First-principles data

HSE06 on r2SCAN geometries run on amorphous multicomponent oxide with In, Ga and Zn cations in a mole ratio of 4:1:1, In atom (bonded to 6 O; 3.64 Å from the defect) at an O vacancy holding one H (charge -1; as H on metal; the missing O was bonded to 3 In and 1 Zn; nearest metals In at 1.9 Å, Zn at 2.2 Å, In at 2.3 Å, In at 2.5 Å and Ga at 3.2 Å) (remark: such values missed their lab check, which had only other elements; a learned potential made the glass; it may ionize in a larger cell; metals trap two of the electrons, and in HSE06 such forms are almost never as stable as charge +1) finished: quadrupole coupling constant C_Q of ¹¹⁵In = 307 MHz
ωB97M-V/C-PCM//B3LYP-D4 run on the aqueous cleavage of the Si-O bond of Si(OH)2-O in the ring Si(OH)2O(SiH2O) (a cluster model of strained SiO2) by HF2⁻ with NH4⁺, 3 further explicit waters, etchant at 1 mol/L, its parts already together, associative path (remark: this method missed its lab check; the change with temperature is unreliable) finished: log10 of the Eyring rate constant per bond (s⁻¹) at 80 °C and 1 M preassociated etchant = 7.4
r2SCAN-D4/SMD//B3LYP-D4 run on HF-mediated Si–O bond scission in aqueous Si(OH)₃-OSn(OH)₃ (a molecular model of tin silicate), 3 additional explicit H₂O, etchant at 1 mol L⁻¹, associative reaction path (remark: this method missed its lab check; the change with temperature is unreliable; the metal has fewer neighbors than in many solids, so may react far more easily than its film; the metal may hold too few waters; forms with a further bridge, which can be much lower, were left out) finished: log₁₀(k_TST/s⁻¹) per bond (80 °C, [etchant] = 1 M) = 6.7
harmonic transition-state theory on RPBE//rev-vdW-DF2 run on reaction RuCp2* → Ru(cyclo[CCHCHCHCH])(Cp)* + H* on Al-terminated RuAl(100) precovered with 6.2 CH3 per nm², 1.61 nm² surface supercell (remark: may be too fast, as any rise to the separated fragments isn't counted; the reactant is unbound in this method, so this means little) finished: base-10 logarithm of the forward reaction rate constant in s⁻¹ at 200 °C = -4.2, base-10 logarithm of the forward reaction rate constant in s⁻¹ at 300 °C = -1.3, base-10 logarithm of the forward reaction rate constant in s⁻¹ at 400 °C = 0.8
LAK on r2SCAN geometries run on amorphous In-Ga-Zn oxide (In:Ga:Zn = 3:2:1), In atom (bonded to 6 O at 2.08 to 2.47 Å), defect-free, quenched sample 7 (remark: such values missed their lab check, which had only other elements; a learned potential made the glass) finished: quadrupole coupling constant C_Q of ¹¹⁵In = 226 MHz
r2SCAN+rVV10 run on XeF₂ adsorbate on the clean (111) surface of aluminum, coverage 0.91 per nm², reacted: split into Xe (unbound) and 2 × F (on Al), 2 Xe-F bonds opened finished: shortest interfacial F-Al bond, adsorbate F to substrate Al = 1.68 Å
LAK on r2SCAN geometries run on rhombohedral (R3m) InGaZnO₄ in which 4% of the In is replaced by Ge ([Ge] = 4.9×10²⁰ cm⁻³), crystalline, separate Ga and Zn layers, periodic dopants (q = 0), undoped r2SCAN cell, w/o SOC (remark: not checked against measurements) finished: VBM shift upon doping, with host-core alignment = 0.000 eV, valence-band-edge spectral weight after doping = 99 %, percentage contribution of germanium to the valence band maximum (VBM) = 0.0 %, E_C(doped) − E_C(undoped) with the host cores aligned = -0.065 eV, unfolded weight at the conduction band edge E_c = 98 %, Ge character of the CBM = 1.6 %
r2SCAN meta-GGA run on ordered ZnSe₀.₂₅S₀.₇₅ (P4̄3m, no. 215), Fe(Zn) center, ordered phase of the alloy finished: Fe–S nearest-neighbour bond length for charge +1 = 2.31 Å, iron displacement from the lattice site in the +1 charge state = 0.01 Å, Fe–S nearest-neighbour bond length for charge 0 = 2.35 Å, iron displacement from the lattice site in the 0 charge state = 0.04 Å, Fe–S nearest-neighbour bond length for charge -1 = 2.32 Å, iron displacement from the lattice site in the -1 charge state = 0.04 Å
r2SCAN+rVV10//rev-vdW-DF2 run on reaction CH₂C* + O* → CHC* + OH* on the Ir(100) surface (remark: not checked against measurements) finished: Δ_rE for separately adsorbed species = -0.45 eV
rev-vdW-DF2 run on antimony cluster (n = 2) on a bare InP(110) substrate, lowest-energy isomer identified, without surface reaction (remark: the same calculation in r2SCAN+rVV10 missed its lab check) finished: binding energy per atom relative to isolated adatoms (positive = bound) = 0.33 eV, E_detach (one atom to an isolated adatom) = 0.67 eV, E_b/n relative to isolated gas-phase atoms (positive = bound) = 2.51 eV
HSE06 on r2SCAN+rVV10 geometries run on wurtzite AlN with Zn on 16.7% of the cation sites and Zr on 16.7% of the cation sites, (0001) film at -2% biaxial strain, one quasi-random Al32Zn8Zr8N48 cell, uniform polarization reversal through the layered hexagonal structure finished: computed band gap E_g (at the transition state) = 2.21 eV
LAK with a full core hole on r2SCAN geometries run on a-InGaO (In:Ga = 1:2), O atom (neighbours Ga at 1.83 Å (which has 4 O), Ga at 2.04 Å (5 O), Ga at 2.06 Å (5 O), Ga at 2.10 Å (5 O)), quenched, defect-free, sample ID 8, 1 eV broadening applied, energy calibrant: measured ZnO peak (remark: such values missed their lab check; a learned potential made the glass) finished: O K-edge absorption onset at a cross section of 0.25 Mb = 532.91 eV, O K-edge absorption centroid position in the 528–548 eV window = 539.04 eV, photon energy of the 1st of 2 absorption maxima at the oxygen K edge = 534.7 eV, energy position of oxygen K-edge XANES peak 2 of 2 = 539.4 eV
HSE06 on r2SCAN geometries run on a-InZnO (In:Zn = 1:3), In atom (bonded to 4 O; 3.66 Å from the defect) at an O vacancy with one H 2.5 Å away (charge -1; as H on metal; the missing O was bonded to 1 In and 3 Zn; the metals nearest to the vacant site are Zn at 1.5 Å, Zn at 1.7 Å, In at 2.1 Å, Zn at 2.1 Å and Zn at 3.1 Å) (remark: such values missed their lab check, which had only other elements; a learned potential made the glass; it may ionize in a larger cell; metals trap two of the electrons, and in HSE06 such forms are almost never as stable as charge +1; the sign means little, as η is near 1) finished: quadrupole coupling constant C_Q of ¹¹⁵In = -169 MHz
r2SCAN on r2SCAN+rVV10 geometries run on MgSiO₃ (amorphous), reaction Mg-O + H2 → Mg-H + H-O of one molecule with one Mg-O bond, a single bond of length 1.91 Å selected for low TS energy, target Mg bound to 5 O, departing O bound to 1 Si plus 2 Mg at 88° and 170° from the bond (remark: not checked against measurements; a learned potential made the glass; other bonds change too; the search is unsure in glasses with a metal) finished: energy of the molecular precursor state relative to the gas-phase molecule plus the empty glass = 0.01 eV
HSE06 hybrid DFT run on B1 N1 (F4̄3m, no. 216), C(N)-C(N), charge -1, spin 1/2, about C2v symmetry, nucleus: N with 4 B at 1.56 to 1.59 Å, 2.58 Å from the atom with the most spin, mean of 2 alike finished: PAW-sphere p spin population of the atom = 0.025 electrons
r2SCAN meta-GGA run on amorphous In-Ga oxide (In:Ga = 3:1), In atom (bonded to 5 O; 3.63 Å from the defect) at interstitial H (charge +1; as a hydroxyl; nearest metals In at 2.6 Å, Ga at 2.6 Å, Ga at 2.7 Å, In at 2.9 Å and In at 2.9 Å) (remark: such values missed their lab check, which had only other elements; a learned potential made the glass; the sign means little, as η is near 1) finished: quadrupole coupling constant C_Q of ¹¹⁵In = -263 MHz, EFG asymmetry parameter η = 0.90
ωB97X-D3(BJ) run on MoO(CH₃O)₃Cl + CH₃OH → MoO(CH₃O)₄ + HCl protolysis transition state in the gas phase, singlet pathway finished: imaginary frequency ν‡ (absolute value) = 189 cm-1, sum of Hirshfeld charges on the atoms of the first reactant = 0.02 e
HSE06 on r2SCAN+rVV10 geometries run on zinc-blende-phase Zn₀.₆₇Mg₀.₃₃O alloyed with S on 2.08% of the anion sublattice, no applied stress, one SQS realization with cell contents Zn₃₂Mg₁₆O₄₇S (remark: not checked against measurements) finished: relative energy with respect to the wurtzite phase = 32.0 meV per formula unit
rev-vdW-DF2 run on the reaction CH3CH2I* → CH3CHI* + H* on Ru(0001) precovered with 1.3 hfac per nm², 1.59 nm² cell, hfac: hexafluoroacetylacetonate (remark: not checked against measurements) finished: Δ_rE for separately adsorbed species = -0.23 eV
RPBE run on Pt self-adatom on Pt(111) in the presence of 0.25 ML S (remark: the same calculation in r2SCAN+rVV10 missed its lab check on metal adatoms; the added element's arrangement is assumed) finished: adatom adsorption energy, E_ads = E(slab+atom) − E(slab) − E(atom) = -3.394 eV
transition-state theory with Eckart tunneling on PW6B95-D3(BJ)//ωB97X-D3(BJ) run on gas-phase silylation Ti(CH3)2Cp2 + Si2H6 → Ti(SiH3)(CH3)Cp2 + SiH3CH3 (remark: not checked against measurements; part of the path wasn't followed, so the barrier may be higher) finished: log₁₀ of the second-order rate constant (cm³ molecule⁻¹ s⁻¹) in the infinite-pressure limit at 100 °C = -39.9, log₁₀ of the second-order rate constant (cm³ molecule⁻¹ s⁻¹) in the infinite-pressure limit at 200 °C = -34.6, log₁₀ of the second-order rate constant (cm³ molecule⁻¹ s⁻¹) in the infinite-pressure limit at 300 °C = -31.2, log₁₀ of the second-order rate constant (cm³ molecule⁻¹ s⁻¹) in the infinite-pressure limit at 400 °C = -28.7
r2SCAN+rVV10 run on freestanding Hf₀.₅Zr₀.₅O₂ membrane with (101) faces and 6 cation layers, derived from the tetragonal P42/nmc polymorph, indexed on a 3.6 × 3.6 × 5.2 Å cell, Hf and Zr in alternate planes, with 2 H2O taken up on each face, doped with 1 Ge for Hf per 45 Å² cell, dopants in the middle layers (remark: not checked against measurements; sensitive to the arrangement of H; its sign can depend on which middle layer the dopants took) finished: vacuum-level offset relative to its undoped value (high-E_vac face minus low-E_vac face, labelled prior to doping) = -0.09 eV
HSE06 hybrid DFT run on monoclinic ZrO2 (P21/c), Sc on Zr's site next to a vacancy of O, charge 0, spin 1/2, on the O site with 3 Zr at a mean 2.09 Å, about C1 symmetry, nucleus: Sc with 6 O at 2.06 to 2.22 Å, part of the defect, 4.16 Å from the atom with the most spin (remark: not checked against measurements) finished: ⁴⁵Sc quadrupolar coupling constant C_Q = -29.1 MHz, EFG asymmetry parameter η = 0.20
ωB97X-D3(BJ) run on isolated-molecule (gas-phase) reaction Zr(N(CH₃)₂)4 + CH₃OH → Zr(N(CH₃)₂)3(CH₃O) + HN(CH₃)₂ finished: entropy of activation at 298 K and 1 bar (singlet pathway, from separated reactants) = -177.7 J/(mol K), zero-point energy correction to the activation enthalpy from separated reactants (singlet pathway) = 0.6 kJ/mol